An O atom (bonded to 2 In and 2 Zn; 3.07 Å from the defect) at an O vacancy holding one H (charge +1; as H on metal; the missing O was bonded to 3 In; nearest metals In at 2.1 Å, In at 2.2 Å, In at 2.9 Å, In at 3.5 Å and Zn at 3.6 Å) in amorphous In-Zn oxide (In:Zn = 1:5) was studied in r2SCAN meta-GGA (remark: such values missed their lab check; a learned potential made the glass), where its ¹⁷O NMR quadrupolar coupling parameter C_Q equals -3.28 MHz and its η_Q equals 0.43.
V_O near the a-Al2O3/a-InGaZn4O7 interface (6.4 Å into the amorphous InGaZn4O7 from interface 1) was studied in HISS (remark: one site in one model; a metastable level in HSE06; the glass itself may hold the carrier; a lower structure may be missing; the same calculation in HSE06 missed its lab check), where its Fermi level above the amorphous InGaZn4O7 VBM at which charge states +2 and +1 have equal formation energy equals 2.94 eV.
the aqueous-phase silicon–carbon bond oxidation of Si(OSiH3)3-CH3 (a model cluster for a low-dielectric-constant organosilicate) with H2SO5 as the oxidant (3 further explicit waters, etchant at 1 mol/L, its parts already together, multistep oxidation) was studied in ωB97M-V/C-PCM//B3LYP-D4 (remark: this method missed its lab check; probably too high, as this functional overestimates saddles with a long O-O bond), where its Gibbs free energy barrier at 25 °C (largest rise from the reactants or any preceding minimum) equals 171.7 kJ mol⁻¹ and its log10 of the reaction rate per bond in 1/s from the Eyring equation at 25 °C with the preassociated etchant complex at 1 M equals -17.3.
The etch step (*N)2(*NH)SiF + HCl(g) → (*N)2SiClF···*NH2 (HCl adding across the Si-N back bond (to *NH)) on β-Si3N4(0001) at surface densities of 6.0 F nm⁻² and 6.0 NH nm⁻² (1.50 nm² cell) was studied in HSE06-D3(BJ)//r²SCAN+rVV10 (remark: not checked against measurements), where its adsorption energy E_ads before reaction (negative = exothermic) equals -0.28 eV and its ΔE (separated reactants → product) equals 0.80 eV.